Within DFT (r2SCAN), hP12-tungsten diboride (space group P6$_3$/mmc) is found to have a small-sphere absorption in water over the 400–700 nm range of 15 μm²/μm³ and a small-sphere absorption in water over the 700–1350 nm range of 4.9 μm²/μm³.
TaNbVRu intermetallic (space group P4mm) was studied in DFT (r2SCAN), where its small-sphere absorption in water over the 400–700 nm range equals 10 μm²/μm³ and its small-sphere absorption in water over the 700–1350 nm range equals 3.9 μm²/μm³.
LaRuAl (space group Pnma) was studied in DFT (r2SCAN), where its nearest-neighbour bond length d(Ru–Al) equals 2.63 Å and its nearest-neighbour bond length d(La–Ru) equals 2.85 Å.
Within r2SCAN+U, Fe$_3$V$_2$SbP$_6$O$_{24}$ (space group R3) is found to have a volume magnetization μ$_{0M}$ of 0.13 T.
Within DFT (r2SCAN), Sc$_2$CoNiGa$_4$ intermetallic (space group Amm2) is found to have a C$_{11}$ of 168 GPa, a C$_{12}$ of 113 GPa, a C$_{13}$ of 76.1 GPa, a C$_{22}$ of 203 GPa, a C$_{23}$ of 75.2 GPa and a C$_{33}$ of 183 GPa.
the yttrium aluminum oxide Y$_3$AlO$_6$ (space group R$\bar{3}$) was studied in DFT (r2SCAN), where its energy separation ΔE to the next valence band equals 0.02 eV.
Hf$_6$IrSn intermetallic (space group R$\bar{3}$) was studied in DFT (r2SCAN), where its average interband ε₂ between 800 and 2500 nm equals 43.
Ta4Nb3V (space group P4/mmm) was studied in DFT (r2SCAN), where its mean Ta Bader volume equals 19.0 Å^3, its mean Nb Bader volume equals 17.2 Å^3 and its mean V Bader volume equals 13.2 Å^3.